When ZnCd₂Te₃ (I4̄m2, no. 119) is calculated with rev-vdW-DF2, the energy of formation is -0.40 eV per atom.
We ran LDA on Hg₃CdS₃Se (Amm2, no. 38) and found that its bulk modulus is 63 GPa.
We ran PBE on Ga₃BAs₄ (P4̄3m, no. 215) (remark: doubtful) and found that its mean electron mass is 0.23 electron masses.
We ran PBE on Ga₆FeTb₄Ge₆ (Im3̄m, no. 229) and found that its volume is 18.9 Å³ per atom.